Calculated properties

Formula & Symmetry & Case & Method & Remark & Highest-frequency Γ mode without LO–TO splitting [cm^-1] \\
\hline
CdZn2O3 & I-4m2 & +1.5% biaxial strain in the (001) plane & PET-MAD-S 1.6+D3(BJ) (machine-learned potential) & without LO-TO splitting & 514 \\
LiBiO$_3$ & R$\bar{3}$c & - & GGA-PBEsol & without LO-TO splitting & 620 \\